According to MACE-MPA-0 (machine-learned potential), 1T-SnSe2 (space group P-3m1) (remark: doubtful: it includes the strain energy of another functional's geometry) has an enthalpy of formation of -0.3 eV per atom. As measured, SnSe2 (P-3m1) has a formation enthalpy of -124.7 kJ/mol (298 K).